First-principles data

monoclinic Mg3ZnS2SeTe in Pm | PET-OMat-S (machine-learned potential) | Voigt–Reuss–Hill shear modulus 18.09 GPa | VRH Young's modulus 48.23 GPa | Γ-point frequency of the computational cell's topmost phonon branch 321.3 1/cm | Zn4S2SeTe–Mg4S2SeTe mixing energy (Pm endmembers as reference) -19.38 meV atom⁻¹ | isotropic Poisson ratio (VRH) 0.333 | vL (polycrystal) 4.674 km s⁻¹